Computed values

At the PBEsol+D3(BJ) level, RbKCaH4 (space group I4mm) shows a calculated min. direct gap of 3.191 eV.
According to PBEsol, trigonal rubidium potassium cadmium antimonide (RbKCd2Sb2) (space group P-3m1) has a lowest optical phonon frequency at Γ (imaginary shown as negative) of 33.34 cm⁻¹.
At the r2SCAN level, CaMgTe$_2$ (space group R$\bar{3}$m) shows a hole effective mass (harmonic mean over directions) of 0.368 m0, a G$_H$ of 27.16 GPa, an E$_{Hill}$ of 67.81 GPa, a c$_{11}$ of 79.10 GPa and a c$_{12}$ of 27.17 GPa.
According to RPA@r2SCAN, LiNaS$_4$V$_2$ (space group P$\bar{3}$m1) has a formation energy of -1.35 eV atom⁻¹.
At the PBEsol level, CuHf$_2$Sn (space group P4/mmm) shows an average volume per atom of 18.6 Å³ per atom.
According to r2SCAN, Cd$_2$SSe$_2$Sn (space group P3m1) has a lowest optical phonon frequency at Γ (imaginary shown as negative) of 45.84 cm⁻¹.
At the PET-OMat-S (machine-learned potential) level, CuKSe (space group P6$_3$/mmc) shows a formation energy of -0.68 eV atom⁻¹.
According to r2SCAN, Al$_5$Ti$_3$ (space group Pmmm) has a density of 3.651 g/cm³, a nearest-neighbor distance averaged over all atoms of 2.751 Å, a lattice parameter a of 3.897 Å, a unit-cell parameter b of 4.024 Å, a unit-cell edge length c of 8.077 Å and a mean bond length between the Al site and its 12 nearest neighbours of 2.818 Å.
At the HSE06 level, Al$_2$Ga$_2$InSb$_5$ (space group Imm2) shows a calculated min. direct gap of 1.114 eV.
According to PBEsol, Cr$_3$MnTa$_2$ (space group R$\bar{3}$m) has a bulk modulus of 265 GPa.
According to optB88-vdW, MoPdTi (space group P4/nmm) (with the lattice vectors of VMoPd) has a calculated electronic band gap of 0.00 eV.
At the LDA level, CdMgTe$_2$ (space group P$\bar{4}$m2) (at 1.5 gigapascals) shows a calculated min. direct gap of 1.342 eV.
At the PBEsol level, CdIn$_2$Pd$_9$ (space group P$\bar{3}$m1) shows a DOS within ~0.4 eV of E$_F$ of 0.838 states/eV per atom.
At the PBEsol level, C$_2$SiTi (space group P6$_3$mc) (remark: doubtful) shows a direction-averaged optical dielectric constant of 15.07 and a long-wavelength index of refraction (isotropic average) of 3.882.
According to rVV10, HfZrSe2Te2 (space group Cm) (+1.5% biaxial strain in the (100) plane) has a DOS within ~0.2 eV of E$_F$ of 0.159 states/eV per atom, a total energy per atom referenced to zero strain of 3.507 meV/atom and an average in-plane stress (tensile positive) of 1.326 GPa.
According to HSE06, Al5PSb4 (space group R3m) (at 3 GPa) has a calculated electronic band gap of 1.01 eV.